r²SCAN+rVV10//rev-vdW-DF2 run on reaction Ru(C2H5)Cp(CO)2* + O* → Ru(C2H4)Cp(CO)2* + OH* on Ru(10-11) (remark: the same calculation in rev-vdW-DF2 missed its lab check; the barrier may be far too high, as the path may not begin at the reactant's lowest pose; only an estimate, as no saddle converged; further bonds break past the saddle) finished: ΔE‡ from the separately adsorbed reactants = 1.26 eV
optB88-vdW//rev-vdW-DF2 run on reaction MoO2(acac)2* + O* → MoO2(CH3C(O)CC(CH3)O)(acac)* + OH* on Mo(110) precovered with 9.1 O per nm², 1.75 nm² cell, acac: acetylacetonate (remark: the same calculation in rev-vdW-DF2 missed its lab check on clean surfaces' barriers) finished: ΔE‡ from the separately adsorbed reactants = 1.66 eV